First-principles data

compound, space group, system, theory, remark, "[ρ(B) − ρ(0)]/ρ(0) (orbital, B ⊥ J, mean of three axes, Bλ = 100 T nm) [%]", "[ρ(B) − ρ(0)]/ρ(0) (orbital, B ⊥ J, mean of three axes, Bλ = 1000 T nm) [%]", "orbital Δρ/ρ (B ∥ I, three-axis average, Bℓ = 100 T nm) [%]", "orbital Δρ/ρ (B ∥ I, three-axis average, Bℓ = 1000 T nm) [%]"
BaSn, Cmcm, "r2SCAN structure, axes c < a < b", HSE06 + Boltzmann transport with a constant mean free path, not checked against measurements, 2.1, 110, 0.28, 5.2
AlAu2Ti, Fm-3m, crystal structure from r2SCAN, r²SCAN+SOC + Boltzmann transport with a constant mean free path, not checked against measurements; the lattice has imaginary phonons at 295 K in one or more functionals, 0.31, 6.2, 0.19, 4.8
La3Os, Pnma, "structure optimized with r2SCAN, axes chosen so that b > a > c", HSE06 + Boltzmann transport with a constant mean free path, not checked against measurements, 7.2, 130, 3.5, 39
AsGaPd5, P4/mmm, crystal structure from r2SCAN, LAK + Boltzmann transport with a constant mean free path, not checked against measurements, 1.8, 48, 0.45, 9.3